First-principles data

We ran DFT-PBEsol on Fe8Ni (I4/mmm) and found that its current-weighted electron mean free path at 300 K is 12 nm and its transport spin polarization P (majority minus minority) is 76 %.
We ran DFT-PBEsol on orthorhombic CoNi2 (No. 71) and found that its current-weighted electron mean free path at 300 K is 74 nm and its transport spin polarization P (majority minus minority) is 88 %.
When tetragonal ScCrRh4Al2 (No. 123) is calculated with DFT-PBEsol, the current-weighted electron mean free path at 300 K is 6.1 nm and the magnitude of the current spin polarization is 0.0 %.
We ran DFT-PBEsol on GdPd2Si2 (I4/mmm) and found that its current-weighted electron mean free path at 300 K is 7.0 nm and its magnitude of the current spin polarization is 0.0 %.
When MnFe3Al2 (Cmmm) is calculated with DFT-PBEsol, the current-weighted electron mean free path at 300 K is 5.3 nm and the transport spin polarization P (majority minus minority) is 56 %.
We ran DFT-PBEsol on rhombohedral NaEuS2 (No. 166) and found that its current-weighted electron mean free path at 300 K is 4.6 nm and its transport spin polarization P (majority minus minority) is 100 %.
When L12 MnPd3 is calculated with DFT-PBEsol, the current-weighted electron mean free path at 300 K is 11 nm and the magnitude of the current spin polarization is 0.0 %.
When tetragonal Fe4Pt (No. 87) is calculated with DFT-PBEsol, the current-weighted electron mean free path at 300 K is 38 nm and the transport spin polarization P (majority minus minority) is 86 %.
When tetragonal Mn4CoAl5 (No. 123) is calculated with DFT-PBEsol, the current-weighted electron mean free path at 300 K is 9.9 nm and the magnitude of the current spin polarization is 0.0 %.
We ran DFT-PBEsol on hexagonal ScFeGe (No. 189) and found that its current-weighted electron mean free path at 300 K is 0.88 nm and its magnitude of the current spin polarization is 0.0 %.
When PdCrO2 delafossite is calculated with DFT-PBEsol, the current-weighted electron mean free path at 300 K is 37 nm and the magnitude of the current spin polarization is 0.0 %.
When cubic MnRhSb (No. 216) is calculated with DFT-PBEsol, the current-weighted electron mean free path at 300 K is 5.5 nm and the transport spin polarization P (majority minus minority) is 50 %.
We ran DFT-PBEsol on orthorhombic MnCoGe (No. 62) and found that its current-weighted electron mean free path at 300 K is 10 nm and its transport spin polarization P (majority minus minority) is 81 %.
When Fe2CoAl (F-43m) is calculated with DFT-PBEsol, the current-weighted electron mean free path at 300 K is 15 nm and the transport spin polarization P (majority minus minority) is 64 %.
We ran DFT-PBEsol on orthorhombic Ni3Cu (No. 47) and found that its current-weighted electron mean free path at 300 K is 57 nm and its transport spin polarization P (majority minus minority) is 87 %.
When L10 MnIr (No. 123) is calculated with DFT-PBEsol, the current-weighted electron mean free path at 300 K is 14 nm and the magnitude of the current spin polarization is 0.0 %.
We ran DFT-PBEsol on hexagonal MnGe (No. 191) and found that its current-weighted electron mean free path at 300 K is 8.0 nm and its transport spin polarization P (majority minus minority) is 52 %.
We ran DFT-PBEsol on WCo7 (P-6m2) and found that its current-weighted electron mean free path at 300 K is 6.9 nm and its transport spin polarization P (majority minus minority) is 15 %.
We ran DFT-PBEsol on PrCo4B (P6/mmm) and found that its current-weighted electron mean free path at 300 K is 8.0 nm and its transport spin polarization P (majority minus minority) is 92 %.
We ran DFT-PBEsol on hexagonal TmFe4B (No. 191) and found that its current-weighted electron mean free path at 300 K is 6.0 nm and its transport spin polarization P (majority minus minority) is 70 %.
When orthorhombic GdAl (No. 57) is calculated with DFT-PBEsol, the current-weighted electron mean free path at 300 K is 2.6 nm and the transport spin polarization P (majority minus minority) is -10 %.